Formula; Space group; Theory; Birefringence at 230 nm; Refractive index at 230 nm; Calculated height of the onset of absorption above the band gap [eV]; lab value
hexagonal CaAl2O4; -; an independent-particle absorption spectrum (r2SCAN, shifted to G0W0's gap); 0.009; 1.67; 0.54; CaAl2O4 (P21/c): size of the birefringence 0.02 (single crystal, at 589 nm), refractive index 1.643 (at 589 nm)
As8O11; P1, triclinic; an independent-particle absorption spectrum (r2SCAN, shifted to G0W0's gap); 0.298; 2.08; 0.00; -